Simulation summary

BaP2Pa (space group Fd-3m) | r²SCAN | density: 6.41 g/cm³ | cohesive energy: 5.16 eV/atom | states at Fermi level: 0.86 per eV per atom
Nd2UO6 (space group Immm) | r²SCAN | static permittivity: 23.7
AcN3Zn3 (space group P6_3/mmc) | HSE06 | energy of formation: -0.25 eV per atom
NiSiY (space group I4_1md) | PBEsol | net moment: 0.00 μB per atom
O4Rb2TiZn (space group C222_1) | r²SCAN | net moment: 0.00 μB per atom
Cl6NaScTl2 (space group Fm-3m) | r²SCAN | electron mass in the lightest direction: 3.819 mₑ | electron mass in the heaviest direction: 3.819 mₑ | density-of-states mass of the electrons: 8.415 mₑ | electrons' distance to the next band at their edge: 0.00 eV | hole mass in the lightest direction: 2.064 mₑ | hole mass in the heaviest direction: 2.064 mₑ
xenotime-type LuO4P | HSE06 | theoretical band gap: 8.03 eV [lab value: band gap 8.27 eV (approximate value)]
TeTl (space group I4/mcm) | r2SCAN+rVV10 | highest plasma frequency of any direction: 3.51 eV | difference between the highest and the lowest plasma frequency: 2.28 eV
In4Se5Te (space group Pm) | r2SCAN+rVV10 | energy of formation: -0.62 eV per atom
LiClO2 (space group P42/ncm) | r2SCAN+rVV10 | static permittivity: 4.1
Tl2InGaTe4 (space group I-42m) | r2SCAN+rVV10 (remark: without LO-TO splitting) | top optical phonon: 208 cm⁻¹
NaO3PbRb (space group C2/c) | r2SCAN+rVV10 | largest Brillouin figure n⁷p²/ρv: 149.9 10⁻⁹ m² s/kg | change of the mean refractive index with pressure: 3.49 10⁻³ per GPa | largest stress-optic coefficient: 17.27 per TPa | largest acousto-optic figure of merit for longitudinal sound: 7.70 10⁻¹⁵ s³/kg